{"compound": "AcScF₆", "space_group": "R-3", "system": "Hᵢ center, in the growth regime where the defect forms most readily", "method": "r2SCAN with HSE06 band edges", "defect formation energy at mid-gap [eV]": 0.60}
{"compound": "ZrS₃", "space_group": "P2₁/m", "system": "N_S center, Wyck. 2e, frac. coords 0.63 0.25 0.83, defect's lowest-energy growth limit", "method": "r2SCAN+rVV10 with HSE06 band edges", "defect formation energy at mid-gap [eV]": 2.51}
{"compound": "Zn2Sn2As3N", "space_group": "C2", "system": "interstitial H, in the growth that favours it most", "method": "r2SCAN with HSE06 band edges", "defect formation energy at mid-gap [eV]": 0.34}
{"compound": "FeGa₃", "space_group": "P4₂/mnm", "system": "Al_Ga center, 8j position, fractional coordinates 0.34, 0.34, 0.26, at the defect's most favourable allowed chemical potentials", "method": "r2SCAN with HSE06 band edges", "defect formation energy at mid-gap [eV]": -0.01}
{"compound": "quartz-type GaAsO₄", "system": "V_O center, Wyckoff position 6c at (0.1, 0.7, 0.79), growth conditions giving the defect its lowest formation energy", "method": "r2SCAN with HSE06 band edges", "remark": "further charges may be stable", "defect formation energy at mid-gap [eV]": 1.31}
{"compound": "M-type LuTaO₄", "system": "Hᵢ center, in the growth regime where the defect forms most readily", "method": "r2SCAN with HSE06 band edges", "defect formation energy at mid-gap [eV]": 1.03}
{"compound": "Sc₆MoO₁₂", "space_group": "R-3", "system": "N_O center, 18f site at (0.03, 0.18, 0.88), most favorable growth conditions for the defect", "method": "r2SCAN with HSE06 band edges", "remark": "further charges may be stable", "defect formation energy at mid-gap [eV]": 2.97}
{"compound": "Sr2BiScO6", "space_group": "P21/c", "system": "Li on Sr's site, in the growth that favours it most", "method": "r2SCAN with HSE06 band edges", "remark": "further charges may be stable", "defect formation energy at mid-gap [eV]": 1.82}
{"compound": "Nb₂Pd₃Se₈", "space_group": "Pbam", "system": "F_Se center, 4h site at (0.07, 0.38, 0.5), under the most favorable growth conditions for the defect", "method": "r2SCAN with HSE06 band edges", "defect formation energy at mid-gap [eV]": 1.36}
{"compound": "MgCd₂Te₃", "space_group": "Cc", "system": "Li_Cd center, 4a site, fractional coordinates 0.0, 0.42, 0.0, growth limit where the defect forms most readily", "method": "r2SCAN+rVV10 with HSE06 band edges", "defect formation energy at mid-gap [eV]": 0.22}
{"compound": "Cu₆Zn₃Sn₃Se₄S₈", "space_group": "Cm", "system": "F_S center, 4b site (0.21, 0.24, 0.93), under growth conditions most favorable to the defect", "method": "r2SCAN with HSE06 band edges", "remark": "further charges may be stable", "defect formation energy at mid-gap [eV]": 1.28}
{"compound": "UO3", "space_group": "Pm-3m", "system": "O vacancy, in equilibrium with the phases into which the crystal would decompose", "method": "r2SCAN with HSE06 band edges", "remark": "further charges may be stable; The perfect crystal gains by a distortion that a defect or a carrier set off in another calculation, so it is probably unstable at 0 K, and these numbers are for the undistorted form", "defect formation energy at mid-gap [eV]": 1.33}
{"compound": "Sr₂In₂O₅", "space_group": "C2/m", "system": "Hᵢ center, in the growth regime where the defect forms most readily", "method": "r2SCAN with HSE06 band edges", "defect formation energy at mid-gap [eV]": -0.03}
{"compound": "orthorhombic Y₂TiO₅", "space_group": "Pnma", "system": "Hᵢ center, in the growth regime where the defect forms most readily", "method": "r2SCAN with HSE06 band edges", "defect formation energy at mid-gap [eV]": 0.59}
{"compound": "HgIn₄As₄Se", "space_group": "R3m", "system": "La_Hg center, in the growth regime where the defect forms most readily", "method": "r2SCAN+rVV10 with HSE06 band edges", "defect formation energy at mid-gap [eV]": 1.35}
{"compound": "Ag₂InBS₄", "space_group": "I-4", "system": "Co_In center, in the growth regime where the defect forms most readily", "method": "r2SCAN with HSE06 band edges", "defect formation energy at mid-gap [eV]": 0.21}